{"formula": "CaYB2S6", "sg": "R-3", "xc": "DFT (PBEsol)", "formation enthalpy [eV/atom]": -1.01}
{"formula": "ordered Hf₀.₅Ti₀.₅Zr₂In₂", "sg": "P4/m", "xc": "PET-OMat-S (machine-learned potential)", "formation enthalpy [eV/atom]": -0.13}
{"formula": "InPd₂AgAu", "sg": "R3m", "xc": "MACE-MPA-0 (machine-learned potential)", "formation enthalpy [eV/atom]": -0.08}
{"formula": "Ni₃TiSi₂", "sg": "P-6m2", "xc": "MACE-MPA-0 (machine-learned potential)", "formation enthalpy [eV/atom]": -0.33}
{"formula": "Ba2Ga7Sn", "sg": "P-4m2", "xc": "DFT (PBEsol)", "formation enthalpy [eV/atom]": -0.46}
{"formula": "WHfSeTe₃", "sg": "Pm", "xc": "HSE06 hybrid DFT", "remark": "doubtful: it includes the strain energy of another functional's geometry", "formation enthalpy [eV/atom]": -0.48}
{"formula": "NbFe2B4", "sg": "Immm", "xc": "r2SCAN meta-GGA", "remark": "doubtful: it includes the strain energy of another functional's geometry", "formation enthalpy [eV/atom]": -0.43}
{"formula": "Cu₁₁Ir", "sg": "P-62m", "xc": "SevenNet-l3i5 (machine-learned potential)", "formation enthalpy [eV/atom]": 0.05}
{"formula": "CuPd₃La₂Si₄", "sg": "P-4m2", "xc": "r2SCAN meta-GGA", "formation enthalpy [eV/atom]": -0.85}
{"formula": "stannite Cu2ZnGeSe4", "sg": "I-42m", "xc": "r2SCAN meta-GGA", "formation enthalpy [eV/atom]": -0.44}
{"formula": "ordered In₀.₅Al₀.₅P₀.₅Sb₀.₅", "sg": "P-4m2", "xc": "PET-OMAD-S (machine-learned potential)", "formation enthalpy [eV/atom]": -0.18}
{"formula": "MoNbHfS₆", "sg": "R3", "xc": "DFT (PBEsol)", "remark": "not the ground state; doubtful: it includes the strain energy of another functional's geometry", "formation enthalpy [eV/atom]": -1.11}
{"formula": "PdTeSe", "sg": "P-3m1", "xc": "vdW-DF-cx", "remark": "doubtful: it includes the strain energy of another functional's geometry", "formation enthalpy [eV/atom]": -0.31}
{"formula": "TiMgTe₂", "sg": "P6₃/mmc", "xc": "r2SCAN meta-GGA", "formation enthalpy [eV/atom]": -0.74}
{"formula": "Rh₂B₃", "sg": "P6₃/mmc", "xc": "MACE-MPA-0 (machine-learned potential)", "remark": "doubtful: it relaxed to a cell whose proportions differ from the given one's by over 8%", "formation enthalpy [eV/atom]": -0.19}
{"formula": "K3Nb2S11", "sg": "C2/c", "xc": "HSE06 hybrid DFT", "remark": "doubtful: it includes the strain energy of another functional's geometry", "formation enthalpy [eV/atom]": -0.94}